According to DFT-r2SCAN, K₁₄ZnGe₁₆ [No. 31] has a field gradient Vzz (Zn) of -8.46 ×10²¹ V/m², a field gradient's asymmetry (Zn) of 0.32, a quadrupole coupling size (Zn) of 25.0 MHz and a highest NQR line (Zn) of 7.34 MHz.
According to DFT-r2SCAN, Ca₃Zn₈In [No. 160] has a plasma frequency of 4.36 eV, a rms Fermi velocity of 6.23 ×10⁵ m/s, a resistivity times mean free path of 17.3 ×10⁻¹⁶ Ω m², a lowest plasma frequency of 4.27 eV, a highest plasma frequency of 4.41 eV and a resistivity times mean free path along best axis of 16.4 ×10⁻¹⁶ Ω m².
At the DFT-r2SCAN level, V₃W₃Si₂ [No. 155] shows a mean Bader basin volume (V) of 9.9 Å³, a mean Bader basin volume (W) of 16.7 Å³ and a mean Bader basin volume (Si) of 15.1 Å³.
According to r2SCAN+rVV10, Sn₂P₂Se₆ [No. 14] has an electron density of states mass of 1.4 m_e, an effective density of conduction states at 300 K of 4.2e+19 per cm³, a distance to the next conduction band of 0.43 eV, a hole mass of 0.81 m_e, a hole density of states mass of 1.7 m_e and an effective density of valence states at 300 K of 5.7e+19 per cm³.
According to DFT-r2SCAN, Na₅Co₂S₄Br [No. 107] has a Neel temperature of 142 K, a mean field temperature of 490 K, a Curie Weiss temperature of -489 K, a magnon bandwidth of 91 meV, a fastest magnon speed of 43 km/s and a slowest magnon speed of 14 km/s.
According to DFT-r2SCAN, Ti₉Ga₂Al [No. 123] has a states at the Fermi level of 0.87 per eV per atom.
At the r2SCAN+rVV10 level, AgGe₂Te₄ [No. 111] shows a resistivity times mean free path along worst axis of 31.6 ×10⁻¹⁶ Ω m².
According to DFT-r2SCAN, SrRhSn [No. 12] has a mean Bader basin volume (Sr) of 20.4 Å³, a mean Bader basin volume (Rh) of 26.0 Å³ and a mean Bader basin volume (Sn) of 32.1 Å³.